{"compound": "wolframite-type nickel molybdate", "system": "parallel magnetic moments", "method": "N12-SX", "magnetic moment [μB/atom]": 0.33}
{"compound": "Sr₂CrO₃H", "space_group": "Immm", "method": "DFT-r2SCAN", "remark": "not the ground state", "magnetic moment [μB/atom]": 0.43}